Simulation summary

DFT-LDA predicts that In2LiS4 (space group Fd-3m) has an E_f of -0.64 eV/atom.